[DFT-HSE06] Ag2NaGeF8 (P2/m): calculated energy gap = 1.26 eV
[DFT-HSE06] Cs2Tl3Cl5 (C2/m): calculated energy gap = 3.73 eV
[r2SCAN+rVV10] C15H11N3O3 (Cc): calculated energy gap = 1.96 eV
[DFT-HSE06] Th2MnSe5 (C2/c): calculated energy gap = 1.79 eV
[DFT-HSE06] C14H11N5 (P-1): calculated energy gap = 3.69 eV
[DFT-HSE06] Nb2SiS10 (P21212): calculated energy gap = 1.14 eV
[DFT-r2SCAN] Nb4InC2O (P-6m2): calculated energy gap = 0.00 eV
[DFT-r2SCAN] Pt7MgAs2 (I4/mmm): calculated energy gap = 0.00 eV
[DFT-HSE06] ScMgNaBr6 (P-31c): calculated energy gap = 4.53 eV
[r2SCAN+rVV10] CoSrP (P4/nmm): calculated energy gap = 0.00 eV
[DFT-HSE06] VCoMg30O32 (P4/mmm): calculated energy gap = 2.46 eV
[r2SCAN+U] MnNiMg30O32 (P4/mmm): calculated energy gap = 2.94 eV
[DFT-HSE06] TiAg4S5 (I4): calculated energy gap = 0.41 eV
[r2SCAN+rVV10] HfInSe2 (R3m): calculated energy gap = 0.00 eV
[DFT-HSE06] MoLaO4Br (Pc): calculated energy gap = 3.11 eV
[DFT-HSE06] AuPuSbH (P4/nmm): calculated energy gap = 0.00 eV